DFT results

Within LDA, Sr4Zr3O10 in I4/mmm, No. 139 is found to have a theoretical band gap of 3.19 eV.

Within PBEsol, ScGa2YN4 in Pmm2 is found to have a direction-averaged hole mass mh (harmonic mean) of 2.062 m_0, a GH of 41.80 GPa, a polycrystalline Young's modulus (Hill) of 114.6 GPa, a median ħω of optical transitions of 5.431 eV and a ν (Hill average) of 0.371.

cubic cadmium(II) sulfide in F-43m, No. 216 was studied in r²SCAN, where its theoretical smallest valence-to-conduction band gap at the same k-point equals 1.543 eV. In the lab, CdS (F-43m) shows a band gap of 2.42 eV (sphalerite, 298 K).

Within HSE12s, Cu3VSe4 (copper vanadium selenide) in Imm2, No. 44 is found to have a theoretical band gap of 0.00 eV.

Within HSE06, Mg4ZnS5 in R3m, No. 160 (under uniaxial strain of -0.75% in the [11-20] direction) is found to have a theoretical band gap of 3.89 eV.

Hf2ZrCo3 in P4/mmm, No. 123 was studied in r²SCAN (remark: doubtful; without LO-TO splitting), where its ω_max(Γ) equals 225 cm⁻¹.

Within PBEsol, AlGa2N3 in Cmc2_1, No. 36 (under uniaxial strain of -1.5% in the [001] direction) is found to have a unit-cell edge length a of 9.500 angstrom, a b of 5.483 angstrom, a c-axis lattice parameter of 5.050 angstrom, a D_calc of 5.264 g/cm^3, a mean nearest-neighbour distance of 1.904 angstrom and a minimum distance from N to its nearest neighbors of 1.885 angstrom.

BaSrTl4Se4 in P2/m, No. 10 was studied in r²SCAN, where its average electron effective mass equals 0.45 m_0.